Relaxed structures from a DFT study of interstitial Na at the Si core of the Frank partial of vacancy type in SiC (P63mc)

They can include metastable forms and reference structures, such as a clean host or a free molecule. Learned potentials proposed many of the starting structures, and made any amorphous part.

The defect in the dipole's cell (C360NaSi360, charge -1), relaxed in r2SCAN:
721
Lattice="15.9459 -19.0004 0.0069 16.0182 19.0004 0.1043 0 0 12.3107" pbc="T T T"
Si 21.267 -10.886 0.046
C 15.934 -9.074 0.034
Si 14.175 -8.368 0.027
Si 19.468 -8.441 0.047
C 14.187 -6.49 0.048
C 21.251 -8.997 0.051
Si 24.797 -8.034 0.065
C 19.466 -6.557 0.063
Si 15.971 -5.933 0.061
Si 21.218 -5.881 0.068
C 16.014 -4.063 0.088
C 21.215 -4.025 0.082
C 10.703 -3.709 0.063
Si 17.775 -3.443 0.088
Si 22.943 -3.357 0.1
Si 12.54 -3.337 0.092
C 17.846 -1.571 0.111
C 23.032 -1.502 0.139
Si 16.112 -0.936 0.128
Si 21.268 -0.939 0.12
C 28.173 -0.296 0.148
C 16.104 0.929 0.147
C 21.209 0.895 0.109
Si 19.495 1.543 0.116
C 8.99 2.867 0.117
C 24.693 3.123 0.119
C 14.288 3.411 0.143
C 19.487 3.415 0.11
Si 10.733 3.749 0.145
Si 21.254 3.967 0.103
Si 16.028 4.056 0.127
C 10.691 5.608 0.111
Si 7.123 5.748 0.067
C 21.281 5.834 0.091
C 16.01 5.93 0.108
Si 12.459 6.379 0.111
Si 17.774 6.567 0.1
C 7.131 7.656 0.066
C 12.469 8.258 0.094
C 17.77 8.46 0.088
Si 10.661 8.688 0.087
Si 15.994 9.078 0.089
C 10.662 10.572 0.07
C 12.682 -1.511 0.166
Si 10.974 -0.869 0.221
Si 14.375 1.551 0.179
C 11.038 0.92 0.279
Si 9.219 1.025 0.392
Si 24.253 1.369 0.352
Si 6.36 0.228 1.231
C 7.997 -3.322 1.412
Si 4.463 -2.308 1.433
C 4.506 -0.359 1.363
C 16.813 -16.75 1.499
C 18.631 -14.198 1.531
C 13.245 -14.028 1.529
Si 15.044 -13.486 1.529
C 9.736 -11.098 1.535
Si 13.29 -10.823 1.547
C 7.945 -8.392 1.513
Si 11.512 -8.15 1.546
C 6.165 -5.679 1.486
Si 7.969 -5.228 1.47
C 2.637 -2.905 1.466
Si 0.818 0.325 1.462
C 6.358 2.286 1.485
Si 2.682 2.877 1.486
Si 20.415 -13.518 1.554
C 15.048 -11.567 1.552
C 20.407 -11.588 1.577
Si 18.611 -10.998 1.567
C 18.596 -9.099 1.582
C 13.265 -8.93 1.56
C 23.925 -8.744 1.603
Si 16.826 -8.46 1.578
Si 22.116 -8.31 1.596
C 16.833 -6.571 1.597
C 22.111 -6.444 1.605
C 11.514 -6.267 1.56
Si 18.597 -5.944 1.605
Si 13.332 -5.834 1.589
Si 23.862 -5.722 1.611
C 18.623 -4.073 1.624
C 13.387 -3.984 1.627
C 23.833 -3.91 1.617
Si 15.169 -3.42 1.632
Si 20.368 -3.418 1.628
Si 9.813 -3.012 1.606
Si 25.471 -2.965 1.61
C 29.13 -2.942 1.615
Si 24.163 -1.102 1.642
C 30.944 -0.296 1.588
C 25.295 0.439 1.612
Si 22.16 1.505 1.62
C 27.395 2.525 1.625
Si 29.223 3.038 1.622
Si 8.041 3.309 1.631
C 22.093 3.363 1.647
C 8.035 5.221 1.618
C 23.938 5.661 1.64
C 18.643 5.926 1.64
Si 25.765 6.002 1.636
Si 9.78 6.101 1.643
Si 15.127 6.538 1.645
Si 20.422 6.493 1.634
C 9.8 7.986 1.628
Si 7.985 8.377 1.607
C 15.123 8.425 1.63
C 20.422 8.38 1.623
Si 23.997 8.716 1.626
Si 13.33 8.947 1.63
Si 18.66 9.071 1.624
C 13.318 10.849 1.615
C 18.645 10.97 1.612
Si 11.509 11.313 1.605
Si 22.203 11.41 1.61
Si 16.862 11.631 1.613
C 11.49 13.238 1.593
C 16.847 13.551 1.601
Si 13.227 14.091 1.605
Si 18.643 14.172 1.591
Si 14.997 16.767 1.589
C 15.261 -1.556 1.668
C 20.437 -1.562 1.655
Si 13.537 -0.915 1.702
Si 18.695 -0.94 1.656
Si 27.251 0.553 1.66
C 13.557 0.927 1.731
C 18.67 0.924 1.663
Si 16.942 1.561 1.68
C 11.677 3.324 1.695
C 16.891 3.438 1.665
Si 23.882 3.821 1.659
Si 13.408 3.992 1.68
Si 18.643 4.048 1.654
C 13.372 5.844 1.652
C 9.945 -1.179 1.79
Si 11.821 1.509 1.792
C 8.762 -0.07 2.042
C 7.286 -0.564 2.614
Si 7.181 -2.514 2.907
Si 3.579 0.304 2.938
C 14.065 -16.69 3.05
Si 15.892 -16.098 3.04
C 8.83 -5.953 3.027
Si 5.314 -4.951 3.018
C 5.35 -3.007 2.98
C 1.744 -0.325 2.987
C 3.603 2.237 3.016
Si 5.414 2.907 3.035
C 15.927 -14.171 3.065
Si 17.723 -13.557 3.074
Si 12.396 -13.292 3.07
C 17.723 -11.637 3.099
C 12.392 -11.378 3.085
Si 15.946 -10.971 3.095
Si 21.267 -10.887 3.124
Si 10.642 -10.571 3.076
C 15.934 -9.075 3.111
C 21.251 -9 3.13
C 10.601 -8.678 3.081
Si 14.175 -8.367 3.105
Si 19.47 -8.438 3.125
Si 24.801 -8.041 3.147
Si 8.847 -7.853 3.051
C 19.473 -6.552 3.14
C 14.188 -6.489 3.125
C 24.801 -6.173 3.147
Si 15.972 -5.932 3.139
Si 21.228 -5.873 3.145
Si 10.656 -5.574 3.098
Si 26.519 -5.252 3.147
C 10.702 -3.709 3.141
C 26.486 -3.319 3.142
Si 28.172 -2.322 3.146
Si 30.004 0.357 3.131
C 5.393 4.872 3.085
Si 7.123 5.748 3.145
C 7.131 7.655 3.143
C 10.666 10.569 3.147
Si 19.541 11.582 3.149
C 14.151 13.493 3.145
C 19.531 13.502 3.133
Si 15.935 14.189 3.138
C 15.916 16.116 3.129
Si 17.739 16.751 3.11
C 16.015 -4.063 3.166
C 21.237 -4.01 3.157
Si 17.776 -3.441 3.166
Si 12.539 -3.337 3.169
Si 22.976 -3.328 3.156
C 17.845 -1.57 3.192
C 12.679 -1.512 3.243
C 23.13 -1.438 3.171
Si 16.113 -0.936 3.208
Si 21.331 -0.913 3.175
C 28.114 -0.268 3.161
C 16.112 0.929 3.225
C 21.271 0.909 3.183
Si 24.489 1.254 3.228
Si 19.539 1.539 3.195
C 8.99 2.867 3.195
C 24.734 3.099 3.166
Si 26.564 3.33 3.169
C 14.29 3.411 3.221
C 19.492 3.414 3.191
Si 10.733 3.749 3.223
Si 21.257 3.97 3.191
Si 16.03 4.056 3.204
C 26.619 5.256 3.171
C 10.692 5.608 3.188
C 21.281 5.84 3.177
C 16.011 5.93 3.185
Si 23.079 6.329 3.175
Si 12.46 6.378 3.188
Si 17.774 6.566 3.178
C 23.078 8.204 3.167
C 12.471 8.257 3.172
C 17.77 8.459 3.165
Si 10.664 8.687 3.164
Si 21.324 8.95 3.162
Si 15.995 9.077 3.166
C 21.305 10.842 3.151
C 15.976 10.98 3.154
Si 14.178 11.555 3.153
Si 10.972 -0.869 3.299
Si 14.38 1.551 3.257
C 11.037 0.92 3.356
Si 9.218 1.025 3.47
Si 6.36 0.227 4.308
C 4.506 -0.359 4.439
Si 7.969 -5.228 4.548
C 7.997 -3.322 4.49
C 2.637 -2.906 4.543
Si 4.463 -2.308 4.51
Si 0.808 0.321 4.538
C 16.8 -16.754 4.574
C 18.628 -14.201 4.609
C 13.248 -14.034 4.605
Si 15.043 -13.489 4.609
Si 20.413 -13.52 4.631
C 15.048 -11.569 4.63
C 9.736 -11.097 4.613
Si 18.61 -10.999 4.644
Si 13.291 -10.821 4.626
C 13.266 -8.929 4.639
C 7.946 -8.388 4.591
Si 11.512 -8.149 4.625
C 11.513 -6.266 4.638
C 6.165 -5.679 4.564
C 6.359 2.285 4.563
Si 2.676 2.876 4.563
C 20.405 -11.59 4.655
C 18.596 -9.099 4.658
C 23.925 -8.75 4.682
Si 16.827 -8.459 4.655
Si 22.118 -8.31 4.673
C 16.836 -6.57 4.674
C 22.114 -6.443 4.681
Si 18.601 -5.94 4.681
Si 13.331 -5.834 4.666
Si 23.863 -5.716 4.684
C 18.631 -4.068 4.698
C 13.385 -3.985 4.704
C 23.837 -3.899 4.687
Si 15.166 -3.42 4.708
Si 20.381 -3.408 4.697
Si 9.813 -3.012 4.684
Si 25.482 -2.962 4.687
C 29.116 -2.933 4.685
C 15.255 -1.556 4.743
C 20.471 -1.55 4.711
Si 24.223 -1.076 4.696
Si 18.716 -0.94 4.723
C 30.919 -0.307 4.673
C 25.366 0.434 4.689
Si 27.242 0.526 4.7
C 18.691 0.923 4.738
Si 22.265 1.467 4.731
C 27.393 2.526 4.702
Si 29.209 3.025 4.696
Si 8.041 3.309 4.709
C 22.116 3.336 4.719
C 16.892 3.437 4.742
Si 23.9 3.791 4.707
Si 18.643 4.047 4.729
C 8.035 5.221 4.696
C 23.944 5.645 4.706
C 13.373 5.843 4.73
C 18.642 5.926 4.717
Si 25.766 6.001 4.711
Si 9.781 6.101 4.72
Si 15.128 6.537 4.722
Si 20.419 6.5 4.711
C 9.801 7.985 4.705
Si 7.985 8.374 4.685
C 15.125 8.423 4.708
C 20.419 8.385 4.701
Si 23.998 8.721 4.704
Si 13.332 8.945 4.708
Si 18.658 9.072 4.701
C 13.32 10.844 4.693
C 18.644 10.972 4.69
Si 11.512 11.306 4.687
Si 22.203 11.41 4.688
Si 16.861 11.632 4.69
C 11.496 13.223 4.679
C 16.845 13.553 4.678
Si 13.222 14.094 4.682
Si 18.642 14.171 4.669
Si 14.985 16.758 4.669
Si 13.534 -0.915 4.778
C 13.556 0.927 4.806
Si 16.955 1.56 4.755
C 11.677 3.324 4.772
Si 13.408 3.992 4.757
C 9.945 -1.179 4.868
Si 11.82 1.509 4.868
C 8.762 -0.07 5.12
C 7.286 -0.564 5.692
Si 7.181 -2.514 5.984
Si 3.578 0.303 6.012
C 14.061 -16.693 6.123
Si 15.889 -16.101 6.122
C 15.925 -14.173 6.144
Si 12.393 -13.295 6.147
Si 8.847 -7.853 6.13
C 8.83 -5.953 6.106
Si 5.314 -4.952 6.096
C 5.35 -3.008 6.058
C 1.742 -0.326 6.06
Si 24.496 1.249 6.15
C 3.603 2.237 6.091
Si 5.413 2.907 6.111
Si 17.721 -13.558 6.153
C 17.722 -11.638 6.177
C 12.39 -11.38 6.161
Si 15.945 -10.972 6.173
Si 21.267 -10.888 6.201
Si 10.642 -10.571 6.154
C 15.934 -9.075 6.188
C 21.251 -9.001 6.206
C 10.6 -8.678 6.159
Si 14.175 -8.368 6.183
Si 19.47 -8.439 6.202
Si 24.801 -8.043 6.222
C 19.472 -6.552 6.217
C 14.187 -6.49 6.203
C 24.801 -6.177 6.22
Si 15.971 -5.933 6.215
Si 21.227 -5.873 6.22
Si 10.656 -5.574 6.176
Si 26.519 -5.256 6.225
C 16.013 -4.063 6.24
C 21.237 -4.01 6.23
C 10.702 -3.709 6.219
Si 17.773 -3.441 6.237
Si 12.539 -3.337 6.247
Si 22.977 -3.326 6.222
C 26.485 -3.326 6.225
Si 28.168 -2.323 6.228
C 23.137 -1.437 6.224
Si 21.337 -0.913 6.248
C 28.099 -0.275 6.232
Si 29.99 0.353 6.228
C 24.728 3.093 6.244
Si 26.562 3.32 6.245
Si 21.257 3.97 6.249
C 5.392 4.871 6.162
C 26.617 5.25 6.248
Si 7.123 5.747 6.223
C 21.281 5.84 6.246
Si 23.08 6.326 6.24
C 7.131 7.655 6.222
C 23.079 8.202 6.24
C 12.471 8.256 6.25
C 17.77 8.459 6.243
Si 10.664 8.685 6.242
Si 21.324 8.949 6.239
Si 15.995 9.077 6.244
C 10.667 10.566 6.227
C 21.305 10.841 6.229
C 15.976 10.979 6.231
Si 14.177 11.555 6.23
Si 19.541 11.582 6.226
C 14.151 13.493 6.22
C 19.531 13.502 6.21
Si 15.933 14.189 6.216
C 15.913 16.115 6.205
Si 17.736 16.751 6.185
C 17.841 -1.57 6.252
C 12.679 -1.512 6.321
Si 16.11 -0.936 6.276
C 16.11 0.929 6.295
C 21.275 0.91 6.277
Si 19.54 1.54 6.276
Si 14.379 1.551 6.33
C 8.99 2.867 6.272
C 14.289 3.411 6.298
C 19.492 3.414 6.265
Si 10.733 3.749 6.301
Si 16.03 4.056 6.28
C 10.692 5.608 6.266
C 16.011 5.93 6.263
Si 12.46 6.378 6.266
Si 17.774 6.566 6.254
Si 10.972 -0.869 6.376
C 11.037 0.92 6.433
Si 9.218 1.025 6.547
Si 6.36 0.227 7.384
C 4.506 -0.359 7.514
C 16.811 -16.752 7.648
C 6.165 -5.679 7.642
Si 7.969 -5.228 7.626
C 7.997 -3.322 7.568
C 2.637 -2.905 7.619
Si 4.462 -2.308 7.587
Si 0.813 0.322 7.613
C 6.358 2.286 7.64
Si 2.68 2.876 7.639
C 18.63 -14.199 7.687
C 13.242 -14.033 7.681
Si 15.04 -13.49 7.689
Si 20.414 -13.519 7.709
C 15.047 -11.569 7.708
C 20.406 -11.589 7.733
C 9.735 -11.1 7.69
Si 18.611 -10.998 7.721
Si 13.289 -10.825 7.704
C 18.596 -9.1 7.734
C 13.265 -8.931 7.717
Si 16.825 -8.46 7.732
C 7.945 -8.392 7.669
Si 22.116 -8.312 7.749
Si 11.512 -8.15 7.703
C 11.514 -6.267 7.716
Si 13.331 -5.834 7.744
Si 18.643 14.171 7.746
Si 14.986 16.763 7.748
C 23.925 -8.747 7.761
C 16.832 -6.572 7.751
C 22.109 -6.447 7.758
Si 18.596 -5.945 7.756
Si 23.861 -5.727 7.755
C 18.619 -4.074 7.772
C 13.386 -3.984 7.781
C 23.831 -3.917 7.754
Si 15.168 -3.42 7.785
Si 20.363 -3.419 7.762
Si 9.813 -3.012 7.761
Si 25.473 -2.974 7.76
C 29.12 -2.941 7.76
C 15.26 -1.556 7.819
C 20.426 -1.563 7.758
Si 24.187 -1.112 7.759
Si 18.688 -0.94 7.785
C 30.935 -0.301 7.753
C 25.277 0.427 7.766
Si 27.202 0.507 7.771
C 18.666 0.924 7.809
Si 22.153 1.507 7.848
Si 16.939 1.561 7.828
C 27.386 2.507 7.783
Si 29.213 3.028 7.768
Si 8.041 3.309 7.787
C 11.677 3.324 7.85
C 16.89 3.438 7.819
C 22.09 3.363 7.793
Si 23.882 3.809 7.761
Si 13.407 3.992 7.834
Si 18.642 4.049 7.803
C 8.035 5.221 7.773
C 23.938 5.653 7.774
C 13.372 5.843 7.808
C 18.643 5.926 7.794
Si 25.764 5.999 7.786
Si 9.781 6.1 7.798
Si 15.127 6.537 7.8
Si 20.422 6.493 7.787
C 9.801 7.985 7.783
Si 7.985 8.375 7.763
C 15.124 8.424 7.786
C 20.421 8.38 7.779
Si 23.997 8.716 7.781
Si 13.331 8.945 7.785
Si 18.66 9.07 7.779
C 13.32 10.845 7.771
C 18.645 10.97 7.768
Si 11.511 11.308 7.766
Si 22.203 11.409 7.766
Si 16.862 11.631 7.767
C 11.493 13.226 7.762
C 16.846 13.551 7.754
Si 13.224 14.094 7.758
C 9.945 -1.179 7.946
Si 13.537 -0.915 7.855
C 13.556 0.927 7.882
Si 11.82 1.509 7.945
C 8.762 -0.07 8.198
C 7.285 -0.563 8.769
C 5.349 -3.007 9.135
Si 7.181 -2.513 9.062
C 1.75 -0.324 9.134
Si 3.581 0.305 9.088
Si 24.295 1.334 9.074
C 14.092 -16.658 9.176
Si 15.903 -16.085 9.187
C 15.934 -14.161 9.222
Si 17.725 -13.552 9.23
Si 12.391 -13.304 9.228
C 12.387 -11.385 9.239
Si 10.64 -10.576 9.232
C 10.6 -8.681 9.237
Si 8.847 -7.855 9.207
C 8.83 -5.954 9.183
Si 5.314 -4.951 9.174
C 23.007 -1.507 9.216
C 28.11 -0.334 9.243
C 3.603 2.238 9.169
Si 5.413 2.908 9.189
C 5.393 4.872 9.24
C 17.725 -11.634 9.254
Si 15.947 -10.97 9.25
Si 21.267 -10.886 9.28
C 15.934 -9.075 9.265
C 21.25 -8.998 9.285
Si 14.175 -8.368 9.261
Si 19.467 -8.442 9.279
Si 24.797 -8.038 9.303
C 19.464 -6.558 9.294
C 14.187 -6.49 9.281
C 24.793 -6.166 9.303
Si 15.971 -5.933 9.293
Si 21.215 -5.884 9.295
Si 10.656 -5.574 9.254
Si 26.512 -5.253 9.307
C 16.013 -4.063 9.319
C 21.208 -4.028 9.302
C 10.703 -3.709 9.297
Si 17.774 -3.443 9.316
Si 22.933 -3.363 9.266
Si 12.54 -3.337 9.325
C 26.467 -3.317 9.305
Si 28.17 -2.328 9.289
C 17.845 -1.571 9.334
Si 21.253 -0.939 9.29
Si 30.009 0.385 9.338
C 21.201 0.894 9.345
C 24.696 3.107 9.294
Si 26.542 3.312 9.309
C 19.485 3.416 9.346
Si 21.252 3.969 9.335
C 26.608 5.239 9.324
C 10.691 5.608 9.344
Si 7.123 5.748 9.3
C 21.28 5.835 9.332
C 16.01 5.93 9.34
Si 23.08 6.316 9.321
Si 12.46 6.378 9.343
Si 17.774 6.567 9.332
C 7.131 7.656 9.299
C 23.079 8.195 9.32
C 12.47 8.257 9.327
C 17.77 8.459 9.32
Si 10.662 8.687 9.32
Si 21.325 8.947 9.317
Si 15.995 9.078 9.322
C 10.663 10.57 9.306
C 21.306 10.839 9.306
C 15.977 10.98 9.309
Si 14.178 11.556 9.308
Si 19.541 11.581 9.304
C 14.152 13.494 9.298
C 19.531 13.502 9.288
Si 15.935 14.187 9.291
C 15.918 16.109 9.278
Si 17.739 16.752 9.262
C 12.682 -1.511 9.398
Si 16.111 -0.936 9.357
C 16.103 0.929 9.373
Si 19.49 1.544 9.351
Si 14.374 1.551 9.408
C 8.99 2.867 9.35
C 14.288 3.411 9.375
Si 10.733 3.749 9.378
Si 16.028 4.056 9.357
Si 10.974 -0.869 9.454
C 11.038 0.92 9.511
Si 9.219 1.025 9.625
Si 6.36 0.228 10.463
C 7.997 -3.322 10.645
C 4.505 -0.358 10.593
C 16.806 -16.749 10.728
C 7.945 -8.393 10.746
C 6.165 -5.68 10.719
Si 7.969 -5.228 10.704
C 2.637 -2.904 10.697
Si 4.462 -2.307 10.665
Si 0.831 0.316 10.69
C 6.358 2.286 10.718
Si 2.679 2.879 10.718
C 18.633 -14.197 10.764
C 13.252 -14.03 10.761
Si 15.046 -13.483 10.764
Si 20.415 -13.518 10.786
C 15.05 -11.564 10.785
C 20.407 -11.588 10.81
C 9.731 -11.108 10.768
Si 18.612 -10.997 10.799
Si 13.289 -10.826 10.781
C 18.595 -9.1 10.814
C 13.265 -8.931 10.794
C 23.924 -8.745 10.838
Si 16.825 -8.461 10.81
Si 22.117 -8.306 10.828
Si 11.512 -8.15 10.78
C 16.832 -6.572 10.829
C 22.109 -6.436 10.836
C 11.514 -6.267 10.793
Si 18.595 -5.946 10.836
Si 13.332 -5.834 10.821
Si 23.856 -5.7 10.836
C 23.802 -3.865 10.835
Si 9.813 -3.012 10.839
Si 25.422 -2.923 10.8
C 29.127 -2.93 10.835
Si 23.788 -1.093 10.806
C 30.984 -0.329 10.823
Si 28.036 0.724 10.822
Si 29.234 3.008 10.85
Si 7.984 8.376 10.841
C 13.319 10.846 10.849
C 18.644 10.971 10.845
Si 11.511 11.31 10.843
Si 22.203 11.409 10.844
Si 16.862 11.632 10.845
C 11.496 13.229 10.835
C 16.846 13.552 10.833
Si 13.225 14.095 10.835
Si 18.643 14.172 10.824
Si 15.009 16.758 10.82
C 18.62 -4.074 10.854
C 13.387 -3.984 10.859
Si 15.169 -3.42 10.864
Si 20.367 -3.423 10.851
C 15.261 -1.555 10.899
C 20.442 -1.563 10.864
Si 13.538 -0.915 10.934
Si 18.69 -0.943 10.878
C 23.899 0.74 10.863
C 18.65 0.921 10.892
Si 22.076 1.434 10.877
Si 16.928 1.56 10.91
C 27.363 2.561 10.857
Si 8.041 3.31 10.864
C 11.677 3.324 10.928
C 22.1 3.298 10.873
C 16.887 3.438 10.897
Si 23.884 3.771 10.86
Si 13.407 3.992 10.912
Si 18.637 4.051 10.884
C 8.035 5.221 10.851
C 23.933 5.625 10.861
C 13.372 5.844 10.885
C 18.641 5.927 10.873
Si 25.758 5.987 10.865
Si 9.78 6.101 10.876
Si 15.127 6.537 10.878
Si 20.419 6.497 10.866
C 9.8 7.986 10.861
C 15.124 8.424 10.863
C 20.42 8.382 10.857
Si 23.997 8.714 10.859
Si 13.331 8.946 10.863
Si 18.659 9.072 10.857
C 9.946 -1.179 11.023
C 13.557 0.927 10.962
Si 11.82 1.509 11.024
C 8.762 -0.07 11.275
C 7.286 -0.563 11.847
Na 26.012 -0.557 11.824
Si 7.181 -2.513 12.14
C 5.349 -3.007 12.213
C 1.751 -0.323 12.221
Si 3.582 0.306 12.171
C 3.604 2.239 12.247
C 14.096 -16.652 12.306
Si 15.906 -16.081 12.283
C 15.936 -14.159 12.297
Si 17.727 -13.551 12.306
Si 12.392 -13.301 12.299
C 17.726 -11.633 12.333
C 12.387 -11.384 12.317
Si 15.947 -10.969 12.328
Si 10.64 -10.574 12.308
C 10.6 -8.681 12.312
Si 8.847 -7.855 12.284
C 8.83 -5.954 12.26
Si 10.656 -5.574 12.331
Si 5.314 -4.951 12.251
Si 30.027 0.395 12.327
Si 5.414 2.908 12.267
C 5.393 4.873 12.318
Si 17.74 16.753 12.341
C 24.793 -6.159 12.372
Si 26.509 -5.237 12.368
C 26.46 -3.273 12.351
Si 28.212 -2.34 12.393
Si 26.542 3.316 12.407
C 26.61 5.241 12.405
Si 23.08 6.317 12.401
C 23.079 8.195 12.397
Si 21.325 8.947 12.394
C 21.305 10.84 12.384
C 15.977 10.98 12.387
Si 14.178 11.557 12.385
Si 19.541 11.582 12.382
C 14.152 13.495 12.376
C 19.531 13.502 12.366
Si 15.936 14.188 12.373
C 15.919 16.111 12.363
